S-covered Cu(111) at a coverage of 4.6 S atoms/nm², starting from the clean surface, reaction 1/2 S2(g) → S(surface), 0.66 nm^2 surface supercell by RPBE//r²SCAN+rVV10 (remark: r2SCAN+rVV10 missed its lab check) → average reaction energy from zero to this coverage -1.47 eV, mean energy of reaction for raising the coverage from 1.5 per nm² to this value -1.47 eV
OH-covered m-HfO$_{2}$($\bar{1}$11) with 2.3 nm⁻² on-top and 2.3 nm⁻² bridge-bonded OH, after one-for-one Br-for-OH exchange of 4.6 OH nm⁻², reaction OH(surface) + HBr(g) → Br(surface) + H2O(g), 1.31 nm^2 surface supercell by HSE06//r²SCAN+rVV10 (remark: not checked against measurements) → average reaction energy from zero to this coverage -0.26 eV, mean energy of reaction for raising the coverage from 3.1 per nm² to this value 0.08 eV